Calculated properties

formula & space group & case & method & remark & result & experiment \\
\hline
As2 Mg4 Na1 P1 & P4/mmm & - & PET-MAD-S 1.6+D3(BJ) (machine-learned potential) & - & volume per atom 23 Å³ per atom & - \\
AlAgZr$_{2}$ & P4/mmm, tetragonal & - & DFT-LDA & - & volume per atom 18 Å³ per atom & - \\
NbCa$_{2}$N$_{3}$ & C2/c, monoclinic & - & HSEsol & - & theoretical energy gap 2.0 eV & - \\
2H-SnS2 & P-3m1 & - & DD-r2SCANH & - & theoretical energy gap 2.5 eV & band gap = 2.28 eV (single crystal, 300 K, indirect, XPS and IPES) \\
Sn$_{4}$Ge$_{7}$Si & P3m1, trigonal & (0001) in-plane biaxial strain of -3%, no out-of-plane cell relaxation & MACE-MPA-0 (machine-learned potential) & - & lowest optical phonon frequency at Γ (imaginary shown as negative) 29.24 1/cm & - \\
NaScSSe & R3m, rhombohedral & using the ScAgSSe cell parameters & r2SCANh & - & theoretical energy gap 2.7 eV & - \\
In4NP2As & R3m & at 2 GPa & HSE06 hybrid DFT & - & theoretical energy gap 0.0 eV & - \\
Si$_{3}$As$_{4}$ & P$\bar{4}$3m, cubic & - & r2SCAN meta-GGA & - & theoretical minimum vertical band gap 0.779 eV & - \\
LiTaIrGa & F-43m & - & PBEsol on HSE06 bands + SOC & - & mean mobility of electrons over crystal directions at 300 K 294.2 cm²/(V s); isotropically averaged hole mobility (T = 300 K) 430.1 cm²/(V s) & - \\
SrReGe & P4/nmm & - & DFT (PBEsol) & doubtful & lattice constant c 9.466 Å & - \\
TlPdMg$_{4}$ & I422, tetragonal & - & HSE06 hybrid DFT & - & electronic DOS in a window of about ±0.2 eV centered on the Fermi energy 0.296 states/eV per atom & - \\
ferroelectric LiNbO3 & R3c & - & DD-r2SCANH & - & theoretical minimum vertical band gap 5.886 eV & smallest direct gap = 4.3 eV (single crystal, 298 K, direct transition) \\
Al$_{3}$Ga$_{2}$P$_{4}$As & Imm2, orthorhombic & (010)-plane biaxial strain: +2.4% & r2SCAN+D4 & - & volume per atom 21 Å³ per atom & - \\
TaMg$_{2}$N$_{3}$ & Cmc2$_{1}$, orthorhombic & - & HSE06 hybrid DFT & - & theoretical minimum vertical band gap 4.333 eV & - \\
Al$_{3}$Ga$_{2}$As$_{5}$ & Cm, monoclinic & under an applied pressure of 2 GPa & optB88-vdW & - & theoretical minimum vertical band gap 1.477 eV & - \\
AlTa$_{4}$Si & I422, tetragonal & - & HSE06 hybrid DFT & - & elastic stiffness constant C$_{33}$ 375.1 GPa; elastic stiffness constant C$_{44}$ 173.8 GPa; Poisson's ratio (Hill) 0.255; aggregate compressional wave velocity V$_{P}$ 5.377 km s⁻¹; shear sound speed (polycrystalline) 3.082 km s⁻¹; Debye characteristic temperature from elastic data 400.4 K & - \\
WMoGa$_{2}$O$_{8}$F$_{2}$ & P$\bar{4}$m2, tetragonal & uniaxial [100] strain of -0.8% & r2SCAN meta-GGA & - & theoretical minimum vertical band gap 3.735 eV & - \\
PtCuMoTa & Pmmm, orthorhombic & - & r2SCAN meta-GGA & - & formation enthalpy -0.2 eV/atom & - \\
AgMgP & P4/nmm, tetragonal & - & DFT (PBEsol) & - & lowest optical phonon frequency at Γ (imaginary shown as negative) 64.91 1/cm & - \\
C16 Zr2Ni & I4/mcm & +2.25% uniaxial strain along [110], other dimensions held & EAM (force field) & - & lowest optical phonon frequency at Γ (imaginary shown as negative) 92.13 1/cm & - \\
ZnCN2 & I-4m2 & - & DFT (PBEsol) & - & elastic stiffness constant C$_{13}$ 91.95 GPa; elastic stiffness constant C$_{33}$ 300.3 GPa; elastic stiffness constant C$_{44}$ 8.85 GPa; Poisson's ratio (Hill) 0.398; aggregate compressional wave velocity V$_{P}$ 5.837 km s⁻¹; shear sound speed (polycrystalline) 2.401 km s⁻¹ & - \\
K$_{2}$CsCl$_{3}$ & P$\bar{3}$m1, trigonal & using the CsK$_{2}$Br$_{3}$ cell parameters & HSE06 hybrid DFT & without LO-TO splitting & ω$_{max}$(Γ) 147 1/cm & - \\
Ni2C & I4/mcm & at 8 GPa & DFT (PBEsol) & - & volume per atom 8 Å³ per atom & - \\
HfZrRu2Sn2 & P-4m2 & - & r2SCAN meta-GGA & - & lowest optical phonon frequency at Γ (imaginary shown as negative) 31.37 1/cm & - \\
Ga$_{3}$InP$_{2}$As$_{2}$ & Amm2, orthorhombic & - & HSE06 hybrid DFT & - & theoretical minimum vertical band gap 1.299 eV & - \\
manganese ditelluride (MnTe$_{2}$) & P$\bar{3}$m1, trigonal & - & HSE06 hybrid DFT & - & theoretical energy gap 0.0 eV & - \\
AlCaLa$_{2}$ & P4/mmm, tetragonal & - & r2SCAN+SOC & - & electronic DOS in a window of about ±0.2 eV centered on the Fermi energy 1.359 states/eV per atom; average v$_{F}$ 2.277 10⁵ m/s & - \\
La$_{2}$PTe & R$\bar{3}$m, rhombohedral & using the La$_{2}$AsTe cell parameters & DFT (PBEsol) & without LO-TO splitting & ω$_{max}$(Γ) 239 1/cm & - \\
Cr$_{4}$N & Cmmm, orthorhombic & - & WC & - & volume per atom 10 Å³ per atom & - \\
Ag$_{3}$ZnPt$_{4}$La$_{2}$ & C222, orthorhombic & (100)-plane biaxial strain: -1% & optB86b-vdW & - & theoretical energy gap 0.0 eV & - \\
Ba2PbS3 & P-3m1 & - & DFT (PBEsol) & - & Voigt–Reuss–Hill shear modulus 26.29 GPa; VRH Young's modulus 67.22 GPa; elastic stiffness constant C$_{11}$ 83.19 GPa; elastic stiffness constant C$_{12}$ 28.21 GPa; elastic stiffness constant C$_{13}$ 39.64 GPa & - \\
Mg4ZnO5 & R-3m & +0.8% biaxial strain in the (0001) plane & rigid-ion Morse (force field) & - & E$_{strained}$ − E$_{unstrained}$ 1.305 meV/atom; avg. in-plane stress (+ = tension) 2.735 GPa & - \\